Computed values

Calculations on the amorphous Al2O3–Be3Co interface with r²SCAN (remark: a learned potential made the glass; this method failed a lab check: effective work function on HfO₂) yield an effective work function of 3.726 eV.
Calculations on the amorphous ZrO2–crystalline Mo interface, interfacial oxygen 2 nm⁻² with r²SCAN (remark: a learned potential made the glass; this method failed its lab check) yield an effective work function of 4.107 eV.
Calculations on the amorphous HfO2–crystalline Nb3HfN4 interface, interfacial oxygen 7 nm⁻² with r²SCAN (remark: a learned potential made the glass; this method failed its lab check) yield an effective work function of 5.250 eV.
Calculations on the amorphous Al2O3–crystalline Pt3Ni interface, interfacial oxygen 2 nm⁻² with r²SCAN (remark: a learned potential made the glass; this method failed its lab check) yield an effective work function of 5.791 eV.
Calculations on the amorphous ZrO2–Al3Os interface with r²SCAN (remark: a learned potential made the glass; this method failed a lab check: effective work function on HfO₂) yield an effective work function of 3.702 eV.
With r²SCAN, we obtain for PdZr on amorphous ZrO2 (remark: a learned potential made the glass; this method failed a lab check: effective work function on HfO₂) an effective work function of 3.813 eV.
With r²SCAN, we obtain for the amorphous HfSiO4–crystalline CrW interface, interfacial oxygen 4.5 nm⁻² (remark: a learned potential made the glass; this method failed its lab check) an effective work function of 4.764 eV.
Calculations on the amorphous ZrO2–crystalline Mo3TiC4 interface, interfacial oxygen 7 nm⁻² with r²SCAN (remark: a learned potential made the glass; this method failed its lab check) yield an effective work function of 4.495 eV.
Calculations on largely disordered Ni3Lu on amorphous Al2O3 with 7 O/nm² between them with r²SCAN (remark: a learned potential made the glass; this method failed its lab check) yield an effective work function of 4.203 eV.
Calculations on the amorphous HfSiO4–Sr interface with r²SCAN (remark: a learned potential made the glass; this method failed a lab check: effective work function on HfO₂) yield an effective work function of 3.630 eV.
Calculations on Cd3Ta on amorphous ZrO2 with r²SCAN (remark: a learned potential made the glass; this method failed a lab check: effective work function on HfO₂) yield an effective work function of 3.868 eV.
Calculations on the amorphous ZrO2–Sc3Pd interface with r²SCAN (remark: a learned potential made the glass; this method failed a lab check: effective work function on HfO₂) yield an effective work function of 3.582 eV.
With r²SCAN, we obtain for the amorphous ZrO2–largely disordered AlY interface, interfacial oxygen 2 nm⁻² (remark: a learned potential made the glass; this method failed its lab check) an effective work function of 3.282 eV.
With r²SCAN, we obtain for the amorphous ZrO2–Au interface (remark: a learned potential made the glass; this method failed a lab check: effective work function on HfO₂) an effective work function of 4.901 eV.
Calculations on the amorphous HfO2–crystalline WN interface, interfacial oxygen 4.5 nm⁻² with r²SCAN (remark: a learned potential made the glass; this method failed its lab check) yield an effective work function of 4.780 eV.
Calculations on crystalline TiC on amorphous ZrO2 with 2 O/nm² between them with r²SCAN (remark: a learned potential made the glass; this method failed its lab check) yield an effective work function of 3.748 eV.